[PBEsol] InBPSb [R3m, #160], under 3 GPa: lattice parameter a = 3.852 Å, lattice parameter c = 19.40 Å, ρ_calc = 5.562 g cm⁻³, mean NN distance = 2.168 Å
[r²SCAN+D3(BJ)] TaPI [P-6m2]: lattice parameter a = 3.636 Å, lattice parameter c = 24.31 Å, ρ_calc = 8.085 g cm⁻³, mean NN distance = 2.621 Å, shortest bond length from Ta to its first coordination sphere = 2.422 Å, maximum first-shell bond length around tantalum = 2.819 Å
[PBE] Fe₂Co₃Au₃ intermetallic [Pmmm, #47], under 4 GPa: lattice parameter a = 3.776 Å, lattice parameter b = 3.803 Å, lattice parameter c = 7.570 Å, ρ_calc = 13.43 g cm⁻³, mean NN distance = 2.608 Å, shortest bond length from Fe to its first coordination sphere = 2.570 Å
[PBE] cobalt nickel germanide (CoNiGe₂) [Pmc2₁, #26], biaxially strained by +1% in the (100) plane: lattice parameter a = 3.373 Å, lattice parameter b = 6.003 Å, lattice parameter c = 5.352 Å, ρ_calc = 8.056 g cm⁻³, mean NN distance = 2.347 Å, shortest bond length from Ni to its first coordination sphere = 2.354 Å
[PBEsol] copper cobalt titanium oxide (CuCoTiO₄) [Imma, #74], biaxially strained by -1% in the (001) plane: lattice parameter a = 5.742 Å, lattice parameter b = 5.856 Å, lattice parameter c = 8.145 Å, ρ_calc = 5.683 g cm⁻³, mean NN distance = 1.937 Å, shortest bond length from Ti to its first coordination sphere = 1.971 Å
[PBE] MnFe₂ intermetallic [Cmmm, #65], biaxially strained by +0.5% in the (001) plane: lattice parameter a = 4.018 Å, lattice parameter b = 8.419 Å, lattice parameter c = 4.002 Å, ρ_calc = 8.174 g cm⁻³, mean NN distance = 2.433 Å, shortest bond length from Mn to its first coordination sphere = 2.422 Å
[PBEsol] gallium aluminum antimonide (GaAlSb₂) [P-4m2, #115]: lattice parameter a = 4.343 Å, lattice parameter c = 6.141 Å, ρ_calc = 4.878 g cm⁻³, mean NN distance = 2.656 Å
[PBEsol] Nb2O4Se [C2/m], at 6 GPa: lattice parameter a = 8.657 Å, lattice parameter b = 7.306 Å, lattice parameter c = 5.659 Å, ρ_calc = 3.866 g cm⁻³, mean NN distance = 1.957 Å, avg. NN distance at the Nb site (4 neighbors) = 1.882 Å